triclinic B2O5Pb2 in P1, C replacing O, lattice site 1a (0.9 0.43 0.41), growth environment most favourable for its incorporation by r2SCAN with HSE06 band edges (remark: further charges may be stable) -> formation energy with Fermi level in mid gap 3.45 eV